DFT results

PBEsol on r2SCAN geometries predicts that one impact of a neutral 25 eV Xe atom on rearranged form of amorphous SiO2 with F (incident along the normal, aimed at a point 0.1 Å from the highest Si atom, on a line that passes 0.89 Å from F 0.8 Å above the top and 0.10 Å from Si 0.4 Å below the top, slab at 0 K) (remark: not checked against measurements; one trajectory, not a mean; a learned potential made the glass) has a lasting change in total energy on going from the undisturbed target and free incident particle to the relaxed target plus any departed particles at rest of 4.80 eV. r²SCAN predicts that one impact of a neutral 50 eV Ar atom on H-saturated Si(111) (one H per top Si) after 5.2 nm⁻² of exchange, Cl replacing H (impinging along the normal, aimed 0.1 Å from the highest Si, with the line 0.10 Å from an H atom 1.5 Å over the top and 0.10 Å from an Si atom in the top level, surface at 0 K) (remark: not checked against measurements; one trajectory, not a mean) has a lasting change in total energy on going from the undisturbed target and free incident particle to the relaxed target plus any departed particles at rest of 10.04 eV. RPBE on r2SCAN geometries gives one impact of a neutral 50 eV Ar atom on β-Si₃N₄(0001) with 6.0 NH₂/nm² and 6.0 NH/nm² after substituting F for 4.0 NH₂/nm² (incident along the normal, aimed at a point 0.1 Å from the highest Si atom, on a line that passes 0.54 Å from H 0.8 Å above the top and 0.95 Å from N at the top, slab at 0 K) (remark: not checked against measurements; a longer run might end differently; one trajectory, not a mean) a lasting change in total energy on going from the undisturbed target and free incident particle to the relaxed target plus any departed particles at rest of 5.78 eV.